| Crystal | System | Functional | Remark | Result |
|---|---|---|---|---|
| amorphous InGaZnO4 with 6.9 OH groups/nm² | surface O atom (bonded to H, Ga and In; donating an H bond to O; 2.7 Å below the surface's top heavy atom) | PBEsol ΔSCF on r2SCAN+rVV10 geometries | its lab check passed, but had no case like this; one small patch, and a learned potential made the glass; the surface is metastable, as it has a lower form | O 1s core ionization energy (vacuum-level reference, calibrated using one measured peak) 535.96 eV; binding energy offset of the oxygen 1s photoemission peak from the substrate's own peak 1.31 eV |
| Ti(OiPr)4 adsorbed on amorphous HfO2 with 6.7 OH per nm² | undissociated, 0.42 molecules/nm² | r2SCAN+rVV10 | one small patch, and a learned potential made the glass | shortest adsorbate–surface O–Hf distance 2.17 Å; shortest adsorbate–surface Ti–O distance 2.08 Å; minimum H-bond length, surface O-H···O (H···acceptor distance) 1.64 Å; largest change in Ti-O bond length on adsorption 0.303 Å; largest change in C-O bond length on adsorption 0.021 Å |